Calculated properties

Calculations on thermal ALD of W on W(110) from WCl6, then CH3CH2OH (doses: 10 Pa for 2 s then 100 Pa for 10 s, with 5 s purges) with a mean-field microkinetic model on optB88-vdW//rev-vdW-DF2 (worse than guessing on published processes) (remark: this model missed its lab check; no growth of W, with solid WCl3 favoured; that may be false, as this functional puts deposition too far uphill) yield a net W growth per cycle (200 °C) of 0.00 atoms/nm².